Calculations on aluminum (space group No. 225) (relaxed [111] tensile loading at a fixed hydrostatic pressure of −2 GPa, stress and strain measured from equilibrium at that pressure) with r²SCAN (remark: not checked against measurements; approximate; only a few wavevectors were tested) yield a soft-phonon-limited theoretical strength (true stress) of 9.94 GPa and a critical engineering tensile strain ε_c for the first lattice instability of 16.4 %.
With r2SCAN molecular dynamics, we obtain for the recoil ejection of O from the surface of O-modified TiN(100) (5.6 O nm⁻² added to the bare surface) (0.71 nm² slab at 0 K, outermost O launched along the outward normal, 2 bonds to substrate Ti) (remark: not checked against measurements; from the kinematics of one elastic head-on hit from behind, so not a sputtering threshold) a minimum He projectile energy E_min for the threshold recoil of 15.0 eV, a minimum Ne projectile energy E_min for the threshold recoil of 9.75 eV, a minimum Ar projectile energy E_min for the threshold recoil of 11.8 eV, a minimum Kr projectile energy E_min for the threshold recoil of 17.9 eV, a minimum Xe projectile energy E_min for the threshold recoil of 24.8 eV and an incident e⁻ energy at the onset of ejection by direct momentum transfer of 65.9 keV.
With HSE06-D3//r2SCAN+rVV10, we obtain for SiMe2(NMe2)2 adsorbed on bare α-Al2O3(0001) (coverage 0.73 per nm², reacted: split into SiC4H12N (on Al and O) and C2H6N (on Al), 1 Si-N bond opened) (remark: not checked against measurements; other products may be lower) an E_ads for reactive adsorption from the gas phase (negative if exothermic) of -2.81 eV.
With scalar-relativistic r2SCAN, we obtain for a free pair of neutral cobalt and tellurium atoms (lowest state found, E(AB) − E(A) − E(B)) (remark: not checked against measurements) an interaction energy ΔE_int at 0.3 Å of 8720.0 eV, an interaction energy ΔE_int at 0.35 Å of 5881.3 eV, an interaction energy ΔE_int at 0.4 Å of 4113.0 eV, an interaction energy ΔE_int at 0.45 Å of 2957.7 eV, an interaction energy ΔE_int at 0.5 Å of 2117.2 eV and an interaction energy ΔE_int at 0.6 Å of 1130.4 eV.
Calculations on an ordered monolayer of the carboxylic acid C13H26O2 (R-COOH → RCOO* + ½ H2, R = dodecyl) on (110) face of bare molybdenum (grafting density 3.58 molecules/nm², 1 per simulation cell) with rev-vdW-DF2 (remark: not checked against measurements) yield a φ (uncoated substrate) of 4.86 eV.
Calculations on an unsupported 6-cation-layer ZrO₂ (100) slab cleaved from the antipolar Pbca phase (indexed with a = 10.1 Å, b = 5.3 Å, c = 5.1 Å, clean slab biaxially strained by -1.5%) with r2SCAN+rVV10 (remark: this method missed its lab check) yield an expansion (+) or contraction (−) of the 1–2 cation layer spacing relative to bulk (numbering starts at the outermost layer, both faces averaged) of -1.8 %, an expansion (+) or contraction (−) of the 2–3 cation layer spacing relative to bulk (numbering starts at the outermost layer, both faces averaged) of 0.2 % and an expansion (+) or contraction (−) of the 3–4 cation layer spacing relative to bulk (numbering starts at the outermost layer, both faces averaged) of -0.1 %.
Calculations on a single H atom trapped in an O vacancy in amorphous InGaZnO₄, cooled at 270 K/ps (H bound to Ga/In at 1.80/1.96 Å, q = +1, no O closer to H than the one at 2.54 Å) with r²SCAN (remark: a learned potential made the glass; this method's wavenumbers just missed their lab check) yield a wavenumber of the stiffest harmonic H mode of 1340 1/cm and a QTAIM charge of H of -0.47 e.
With scalar-relativistic r2SCAN, we obtain for the Se–Se pair (neutral atoms, isolated) (lowest state found, E(AB) − E(A) − E(B)) (remark: not checked against measurements) an interaction energy ΔE_int at 0.25 Å of 11679.9 eV, an interaction energy ΔE_int at 0.3 Å of 7526.4 eV, an interaction energy ΔE_int at 0.35 Å of 5026.3 eV, an interaction energy ΔE_int at 0.4 Å of 3515.0 eV, an interaction energy ΔE_int at 0.45 Å of 2508.2 eV and an interaction energy ΔE_int at 0.5 Å of 1831.5 eV.